First-principles data

1. MgLa2Pd3As4 (space group P-4m2): r2SCAN+SOC density of electronic states g(E) within roughly 0.4 eV on either side of the Fermi level 0.321 states/eV per atom
2. Sr9YAg4Zn2 (space group Cm), far pair: vdW-DF-cx density of electronic states g(E) within roughly 0.4 eV on either side of the Fermi level 0.885 states/eV per atom
3. TaMoSSe3 (space group P3m1): HSE06+D3(BJ) density of electronic states g(E) within roughly 0.4 eV on either side of the Fermi level 0.282 states/eV per atom
4. W3RhB3 (space group Cmcm): PBEsol density of electronic states g(E) within roughly 0.4 eV on either side of the Fermi level 0.407 states/eV per atom
5. Au5Ag (space group P4/mmm), V_Au (q = 0) defect (site 2 of 3), 24-atom cell: r2SCAN+SOC density of electronic states g(E) within roughly 0.4 eV on either side of the Fermi level 0.301 states/eV per atom
6. Ca2RhAl3 (space group P63/mmc): r2SCAN density of electronic states g(E) within roughly 0.4 eV on either side of the Fermi level 0.474 states/eV per atom
7. Hf5TiN6 (space group P-6m2), Nb substituting for Hf (site 3 of 3), 1 in 20: r2SCAN density of electronic states g(E) within roughly 0.4 eV on either side of the Fermi level 0.255 states/eV per atom
8. Ca3Ir2Ge4 (space group C2/m), Co_Ir defect, 1 in 8: HSE06 density of electronic states g(E) within roughly 0.4 eV on either side of the Fermi level 0.340 states/eV per atom